DFT results

| Compound | Method | Remark | Result |
|---|---|---|---|
| interface between Co (0001) and rock salt-type SrO (110) | r²SCAN+rVV10 | this method failed a lab check: a work of adhesion's change between two substrates | work of separation 1.55 J/m²; work of adhesion (at most twice the metal's surface energy) 1.55 J/m²; contact angle 113 degrees |
| I4/mcm BaTe2(112) on I4/mmm Nd2O2Te(101) | r²SCAN+rVV10 with HSE06 band edges | 4f levels left out | valence offset (film less substrate) 0.537 eV; conduction offset (film less substrate) -0.556 eV |
| interface between Bi (0001) and wurtzite-type ZnO (11$\bar{2}$0) | r²SCAN+rVV10 | this method failed a lab check: a work of adhesion's change between two substrates | work of separation 0.570 J/m²; work of adhesion (at most twice the metal's surface energy) 0.570 J/m² |
| F-43m YPtSb(110) on R-3m MgAl2Se4(0001) | r²SCAN+rVV10 | - | work of separation 0.357 J/m²; shortest distance across 2.94 Å; interface dipole 0.395 eV |
| trigonal GeO$_{2}$ (10$\bar{1}$0)/hexagonal MoS$_{2}$ (0001) | r²SCAN+rVV10 | - | shortest distance across 2.55 Å |
| LaOBr/HfS$_{3}$ van der Waals heterostructure | r²SCAN+rVV10 with HSE06 band edges | - | electron barrier from the lower sheet into the upper 2.27 eV |
| cubic Ta (110)/monoclinic SrGeO$_{3}$ (11$\bar{1}$) | r²SCAN+rVV10 | this method failed a lab check: work of separation | work of separation 2.05 J/m² |
| cubic FeRh (110)/trigonal TiS$_{2}$ (0001) | r²SCAN+rVV10 with HSE06 band edges | this method failed a lab check: a barrier's change between two metals on one substrate | electron barrier 0.253 eV; hole barrier 0.361 eV |
| P213 OsSi(100) on I4/mmm CaO2(001) | r²SCAN+rVV10 with HSE06 band edges | - | valence offset (film less substrate) 3.31 eV; conduction offset (film less substrate) -1.01 eV |
| cubic Al (110)/cubic SrMg (110) | r²SCAN+rVV10 | - | work of separation 1.45 J/m²; shortest distance across 2.80 Å; contact potential 1.22 eV |
| MoTeSe/WSSe van der Waals heterostructure | r²SCAN+rVV10 with HSE06 band edges | this method failed a lab check: barrier for holes | hole barrier from the lower sheet into the upper 0.516 eV |
| monoclinic InNbO$_{4}$ (010)/cubic BaS (100) | r²SCAN+rVV10 | - | work of separation 0.761 J/m²; shortest distance across 2.53 Å; interface dipole 0.875 eV |
| cubic Si (111)/SiO$_{2}$ (101) (P4$_{1}$2$_{1}$2) | r²SCAN+rVV10 | - | shortest distance across 1.65 Å; interface dipole -2.19 eV |
| 1L-PdSe$_{2}$ contacted by TaS$_{2}$ | r²SCAN+rVV10 with HSE06 band edges | this method failed a lab check: a barrier's change between two contacts, against spectra | electron barrier 1.78 eV; hole barrier 0.462 eV |
| P4/mmm FeNi(101) on R-3 Y6WO12(10-11) | r²SCAN+rVV10 with HSE06 band edges | this method failed a lab check: a barrier's change between two metals on one substrate | electron barrier 0.856 eV; hole barrier 3.56 eV |
| Fm-3m Pb(100) on P4/nmm CaHCl(001) | r²SCAN+rVV10 with HSE06 band edges | this method failed a lab check: a barrier's change between two metals on one substrate | electron barrier 1.33 eV; hole barrier 3.59 eV |
| tetragonal TmOI (001)/orthorhombic SrTa$_{2}$O$_{6}$ (100), fit 2 | r²SCAN+rVV10 | - | work of separation 0.270 J/m²; shortest distance across 3.31 Å; interface dipole -0.0343 eV |
| cubic NbN (100)/cubic BaO (100) | r²SCAN+rVV10 with HSE06 band edges | this method failed a lab check: a barrier's change between two metals on one substrate | electron barrier -0.000933 eV; hole barrier 3.23 eV |
| orthorhombic Ni$_{2}$Si (100)/tetragonal SrWO$_{4}$ (112) | r²SCAN+rVV10 with HSE06 band edges | this method failed a lab check: a barrier's change between two metals on one substrate | electron barrier 1.27 eV; hole barrier 4.67 eV |
| cubic BaF$_{2}$ (110)/rhombohedral RbPrSe$_{2}$ (10$\bar{1}$4) heterostructure, fit 2 | r²SCAN+rVV10 with HSE06 band edges | 4f levels left out | valence offset (film less substrate) -4.98 eV; conduction offset (film less substrate) 1.34 eV |
| cubic SrS (100)/tetragonal Sr$_{2}$ZnN$_{2}$ (001) | r²SCAN+rVV10 | - | work of separation 0.476 J/m²; shortest distance across 2.64 Å; interface dipole 0.663 eV |
| orthorhombic Sc$_{2}$S$_{3}$ (001)/cubic Cu$_{3}$NbS$_{4}$ (110) heterostructure | r²SCAN+rVV10 with HSE06 band edges | - | valence offset (film less substrate) -0.369 eV; conduction offset (film less substrate) -1.02 eV |
| P-3m1 TiTe2(0001) on P-4m2 Ga2AsP(100) [zincblende (110)] | r²SCAN+rVV10 | this method failed a lab check: work of separation | work of separation 0.248 J/m² |
| hexagonal Nd (0001)/monoclinic Ag$_{2}$SiS$_{3}$ (10$\bar{1}$) | r²SCAN+rVV10 | this method failed a lab check: work of separation | work of separation 1.98 J/m² |